First-principles data

According to transition-state theory on rev-vdW-DF2//r²SCAN+rVV10, the reaction O-H* + SiF4 → O-SiF3* + HF (first ligand exchange) on α-cristobalite SiO₂(101) at a hydroxyl coverage of 4.9 nm⁻² (one OH per silanol Si) (A_cell = 1.63 nm²) (remark: r2SCAN+rVV10 missed its lab check on barriers) has a log10 of the rate constant of crossing the barrier in s⁻¹ (from the adsorbed state, 300 °C) of 4.8 and a log10 of the rate constant of crossing the barrier in s⁻¹ (from the adsorbed state, 400 °C) of 5.6.
At the transition-state theory on r²SCAN+rVV10 level, the reaction N-H* + SiMe2Cl2 → N-SiMe2Cl* + HCl (first ligand exchange) on β-Si₃N₄(0001) functionalized with 6.0 NH₂ and 6.0 NH per square nanometer (A_cell = 1.50 nm²) (remark: this method missed its lab check on barriers) shows a log10 of the rate constant of crossing the barrier in s⁻¹ (from the adsorbed state, 300 °C) of 5.4 and a log10 of the rate constant of crossing the barrier in s⁻¹ (from the adsorbed state, 400 °C) of 6.3.
According to transition-state theory on HSE06-D3(BJ)//r²SCAN+rVV10, the etch step *OH + *OH → *O + H2O(g) (H2O forming from OH and a neighbouring OH; once the site has reacted with 2 HBr) on pristine α-Al₂O₃(1-102) (A_cell = 1.22 nm²) (remark: not checked against measurements; the initial surface may have a lower form; the products lie above the transition state) has a log10 of the rate constant of crossing the barrier in s⁻¹ (25 °C) of -11.2, a log10 of the rate constant of crossing the barrier in s⁻¹ (250 °C) of -0.5 and a log10 of the rate constant of crossing the barrier in s⁻¹ (600 °C) of 5.1.
At the transition-state theory on rev-vdW-DF2//r²SCAN+rVV10 level, the reaction CH3* + H* → CH4(g) (recombinative desorption) at the two atoms of one dimer (Ge-CH3 and Ge-H) on otherwise chlorine-terminated Ge(001) 2x1 surface (in-plane supercell area 2.56 nm²) (remark: r2SCAN+rVV10 missed its lab check on barriers) shows a log10 of the rate constant of crossing the barrier in s⁻¹ (from the start of the path, 300 °C) of -4.0, a log10 of the rate constant of crossing the barrier in s⁻¹ (from the start of the path, 400 °C) of -1.3 and a log10 of the rate constant of crossing the barrier in s⁻¹ (from the start of the path, 500 °C) of 0.6.